We ran r²SCAN on Ta₂N₃ (space group Cmcm) and found that its formation energy is -1.1 eV/atom. When rhodium (Rh) (space group Amm2) is calculated with PBEsol, for its lowest face, the surface energy is 1.35 J/m² and the work function is 4.86 eV. In the lab, Rh (Fm-3m) shows a work function of 4.98 eV (thermionic emission). We ran r²SCAN on the (20-21) surface of Th5Si4 (space group P6/mmm) and found that its surface energy is 1.4 J/m2. We ran r²SCAN on Mg₆TaSb₂N₉ (space group C2/m) and found that its bulk modulus is 176 GPa. When MgHf(BO₃)₂ (space group R3̄) is calculated with HSE, the calculated least direct gap is 6.95 eV and the calculated band gap with spin-orbit coupling is 6.77 eV. We ran r2SCAN+rVV10 on the (101̄4) ordered Cd₀.₇₅Zn₀.₂₅O surface (space group R32) and found that its semilocal ionisation energy is 5.80 eV and its semilocal electron affinity is 5.25 eV. We ran r2SCAN+rVV10 on the (101̄7) Na₄Sn₃GeP₄ surface (space group R3m) (remark: may be polar) and found that its surface energy is 0.7 J/m2. When Mg₃ZnSc₈Se₁₆ (space group P4̄m2) is calculated with r2SCAN+rVV10, the magnetic moment is 0.0 μB/atom.